compound; space group; case; theory; remark; result
Nb; -; substitutional antimony, 1 out of 54; r2SCAN+rVV10; -; density of states within about 0.4 eV of the Fermi energy 1.257 states/eV per atom
Au6Cu5; Immm; Ag substituting for Au (next to 5 Au and 6 Cu), 1 in 18; r2SCAN+SOC; doubtful: the cells may differ in a second way, such as a distortion that only some of them made, so their differences needn't come from the stated change; density of states within about 0.4 eV of the Fermi energy 0.291 states/eV per atom
Sr3Fe2O4Cl2; I4/mmm; neutral Sr vacancy (8-fold site), 33-atom cell; LDA; -; "density of states within about 0.4 eV of the Fermi energy 0.349 states/eV per atom; degree of spin polarisation around EF -61.92 %; total spin magnetic moment of the cell 21.77 μB; maximum local spin moment 3.213 μB"
3R-NbSe2; R3m; Ta substituting for Nb, 25% Ta; MN15-L; doubtful: the cells may differ in a second way, such as a distortion that only some of them made, so their differences needn't come from the stated change; density of states within about 0.4 eV of the Fermi energy 0.648 states/eV per atom
MnCo5Al4; P4/mmm; neutral C interstitial, 40-atom cell; PBEsol; -; "density of states within about 0.4 eV of the Fermi energy 0.547 states/eV per atom; total spin magnetic moment of the cell 18.03 μB; maximum local spin moment 3.045 μB"
BaLiCdGa2; C2; -; SOGGA11; -; density of states within about 0.4 eV of the Fermi energy 0.585 states/eV per atom
Cu4NiSi2S7; P1; -; PBEsol; -; "density of states within about 0.4 eV of the Fermi energy 0.450 states/eV per atom; degree of spin polarisation around EF -17.62 %; maximum local spin moment 0.674 μB"
MgTi2O4; R3m; -; r2SCAN; -; density of states within about 0.4 eV of the Fermi energy 0.409 states/eV per atom
Ta13W3; Amm2; neutral tungsten vacancy (next to 7 Ta and 1 W), supercell size: 32 atoms; r2SCAN+D3(BJ); -; density of states within about 0.4 eV of the Fermi energy 1.063 states/eV per atom
Pt2Sn3; P6_3/mmc; cadmium replacing tin (10-fold site), doped with 16.7% cadmium; HSE06; -; density of states within about 0.4 eV of the Fermi energy 0.253 states/eV per atom
NbRh; Pmma; Ti substituting for Nb (site 2 of 2), 1 in 12; SCAN+rVV10; doubtful: the cells may differ in a second way, such as a distortion that only some of them made, so their differences needn't come from the stated change; density of states within about 0.4 eV of the Fermi energy 0.651 states/eV per atom
TiTa2NbCo8; Cm; -; PBEsol; doubtful: it relaxed to a cell whose proportions differ from the given one's by over 8%; "density of states within about 0.4 eV of the Fermi energy 1.413 states/eV per atom; degree of spin polarisation around EF -7.47 %; maximum local spin moment 0.276 μB"
Zr4GaB; P4/mcc; -; HSE06; -; density of states within about 0.4 eV of the Fermi energy 0.780 states/eV per atom
Ca2Ir3AuGe4; P-4m2; -; r2SCAN; -; density of states within about 0.4 eV of the Fermi energy 0.530 states/eV per atom
TiNb2V2B6; Cmmm; tantalum replacing niobium, 1 out of 8; r2SCAN; -; density of states within about 0.4 eV of the Fermi energy 0.246 states/eV per atom
Hf6CoZn2; P-62m; niobium replacing hafnium (13-fold site), doped with 16.7% niobium; HSE06; -; density of states within about 0.4 eV of the Fermi energy 0.785 states/eV per atom
Ru2B3; P6_3/mmc; -; LDA; -; density of states within about 0.4 eV of the Fermi energy 0.215 states/eV per atom
YScHg4; P-1; -; r2SCAN; doubtful: the cells may differ in a second way, such as a distortion that only some of them made, so their differences needn't come from the stated change; density of states within about 0.4 eV of the Fermi energy 0.614 states/eV per atom
Sr3PtIn3Sn2; P-62m; -; LDA; -; density of states within about 0.4 eV of the Fermi energy 0.461 states/eV per atom
Ag4Al3; Immm; neutral nitrogen interstitial, supercell size: 35 atoms; r2SCAN; -; density of states within about 0.4 eV of the Fermi energy 0.259 states/eV per atom
TaNb4Si3; C2/c; germanium replacing silicon (next to 8 Nb and 2 Si), 1 out of 12; PBEsol; -; density of states within about 0.4 eV of the Fermi energy 0.550 states/eV per atom
Ba2Au3Sn4Bi; P-4m2; neutral Ba vacancy, 30-atom cell; r2SCAN; -; density of states within about 0.4 eV of the Fermi energy 0.381 states/eV per atom
CaZn2Sb2; Amm2; phosphorus replacing antimony (8-fold site), 1 out of 12; r2SCAN; -; density of states within about 0.4 eV of the Fermi energy 0.104 states/eV per atom
HfAu5Ag2; Fmmm; -; r2SCAN; -; density of states within about 0.4 eV of the Fermi energy 0.313 states/eV per atom